First-principles data

compound	theory	remark	enthalpy of reaction at 298 K [eV]
reaction MoO2Cl2(g) + CH3OH(g) → Mo(s) + CO2(g) + 2 HCl(g) + H2O(g)	ωB97M(2) with measured sublimation enthalpies	the same calculation in ωB97M-V missed its lab check	0.33
the reaction Ti(N(CH3)2)2Cl2(g) + 3 SiH4(g) → TiSi2(s) + 2 CH3NCH2(g) + SiCl2(g) + 7 H2(g)	CCSD(T) with measured sublimation enthalpies and rev-vdW-DF2's formation energy of the solid	-	3.34